Task: estimate the r2SCAN+rVV10 shifted to the HSE06 gap result for Ga2HgBaCl8 (R-3).
Answer: threshold energy for direct absorption of 1 per micrometer 3.66 eV, theoretical energy difference ΔE (absorption onset minus band gap) 0.26 eV, threshold energy for direct absorption of 10 per micrometer 5.71 eV, α_dir(589 nm) 0.00 per μm and limiting efficiency of a 0.5-micrometre-thick solar cell based on the direct absorption spectrum 0.5 %

Task: estimate the r2SCAN+rVV10 result for GeVTe4 (Cmc21).
Answer: compression modulus 28 GPa

Q: What does r²SCAN give for TaHfY2N4 (P2/m)?
A: The ε′(633 nm) is -9.4 and the optical dielectric constant (imaginary part, 633 nm) is 3.6.

Task: estimate the r²SCAN result for CuPb2Cs3F9 (C2/m).
Answer: heat of formation -2.58 eV atom⁻¹

Task: estimate the r2SCAN with spin–orbit coupling result for AuRb4I2Br (P2/m).
Answer: energy separation of the spin-split valence bands 0.00 meV, VB spin-splitting coefficient α 0.00 eV Å, SOC-induced conduction-band spin splitting 0.00 meV and conduction-band spin-splitting coefficient α 0.00 eV Å

Q: What does r²SCAN give for CuNi7 (Fm-3m)?
A: The compression modulus is 213 GPa.

Q: What does r²SCAN give for Mg15Sb (P-6m2)?
A: The average QTAIM charge of Sb is -2.70 e.

Task: estimate the r²SCAN result for Rh2TbSi2 (I4/mmm).
Answer: elastic stiffness constant C11 276 GPa, elastic stiffness constant C12 136 GPa, elastic stiffness constant C13 100 GPa, elastic stiffness constant C33 272 GPa, elastic stiffness constant C44 99.5 GPa and elastic stiffness constant C66 135 GPa

Task: estimate the r²SCAN result for SnFe6V (P4/mmm).
Answer: heat of formation 0.01 eV atom⁻¹

Task: estimate the r²SCAN result for Pd6CrV2 (Fmmm).
Answer: average Bader volume of V 10.4 Å3, average Bader volume of Cr 10.9 Å3 and average Bader volume of Pd 16.6 Å3

Q: What does r2SCAN shifted to the HSE06 gap with spin–orbit coupling give for PbNa3K3Cl8 (R-3m)?
A: The threshold energy for direct absorption of 1 per micrometer is 4.63 eV, the theoretical energy difference ΔE (absorption onset minus band gap) is 0.23 eV, the threshold energy for direct absorption of 10 per micrometer is 4.63 eV, the α_dir(589 nm) is 0.00 per μm and the limiting efficiency of a 0.5-micrometre-thick solar cell based on the direct absorption spectrum is 0.0 %.

Task: estimate the r2SCAN+rVV10 result for C4H8Cl2CoO2 (C2/c).
Answer: elastic stiffness constant C11 18.1 GPa, elastic stiffness constant C12 12.7 GPa, elastic stiffness constant C13 14.6 GPa, elastic stiffness constant C22 52.3 GPa, elastic stiffness constant C23 15.8 GPa and elastic stiffness constant C33 41.5 GPa

Q: What does r²SCAN give for AuTa14S2 (R-3)?
A: The 5d-projected electron count per Ta site in the occupied bands is 4.0, the tantalum 5d band centre (filled states only, Fermi level at zero) is -2.22 eV, the 5d-projected electron count per Au site in the occupied bands is 9.3, the gold 5d band centre (filled states only, Fermi level at zero) is -5.91 eV, the 3p-projected electron count per S site in the occupied bands is 4.2 and the sulfur 3p band centre (filled states only, Fermi level at zero) is -6.96 eV.

Task: estimate the r2SCAN+rVV10 result for C14H17IO3 (P-1).
Answer: heat of formation -0.18 eV atom⁻¹

Q: What does r2SCAN with spin–orbit coupling give for RbCs4Cl5 (I4/mmm)?
A: The energy separation of the spin-split valence bands is 0.00 meV, the VB spin-splitting coefficient α is 0.00 eV Å, the SOC-induced conduction-band spin splitting is 0.00 meV and the conduction-band spin-splitting coefficient α is 0.00 eV Å.

Task: estimate the r2SCAN+rVV10 result for C13H13NO2 (Cc).
Answer: hole effective mass along a direction 8° from [101] 7.3 m_e and hole effective mass along a direction 4° from [10−1] 22 m_e

Task: estimate the r2SCAN+rVV10 result for C3H9ClN2O2 (P21).
Answer: compression modulus 20 GPa

Q: What does r²SCAN give for hexagonal MgRbF3?
A: The hydrostatic pressure coefficient of the energy gap is 123 meV/GPa, the theoretical band gap volume deformation potential is -8.00 eV, the theoretical derivative of the smallest direct gap with respect to ln V is -8.00 eV and the bulk modulus is 65.0 GPa.

Task: estimate the r²SCAN result for LuCuW2O8 (P2/c).
Answer: modulus of the copper nuclear quadrupole coupling e²Qq/h 10.4 MHz, highest NQR transition frequency for Cu 5.62 MHz, electric field gradient Vzz at W 21.5 ×10²¹ V/m² and asymmetry parameter of the electric field gradient at W 0.73

Task: estimate the r²SCAN result for Fe2U3Si7 (Cmmm).
Answer: ε′(633 nm) 7.1 and optical dielectric constant (imaginary part, 633 nm) 26

Q: What does r2SCAN+rVV10 give for CdBi2Cs4Cl12 (R-3m)?
A: The compression modulus is 20 GPa.

Q: What does r²SCAN give for PbGeP2O8 (C2/c)?
A: The first-neighbor distance r(P–O) is 1.52 Å, the first-neighbor distance r(Ge–O) is 1.83 Å and the first-neighbor distance r(Pb–O) is 2.58 Å.

Task: estimate the HSE06 result for C19H17NS2 (P-1).
Answer: theoretical band gap Eg 4.03 eV

Q: What does r2SCAN+rVV10 give for CsKCuSb (Cmcm)?
A: The average Bader volume of Cs is 39.5 Å3, the average Bader volume of K is 23.2 Å3, the average Bader volume of Cu is 22.9 Å3 and the average Bader volume of Sb is 53.0 Å3.